Simulation summary

orthorhombic CS2 (#60) | r2SCAN+D3(BJ) | harmonic average of the effective mass of holes over crystal directions 1.198 m_0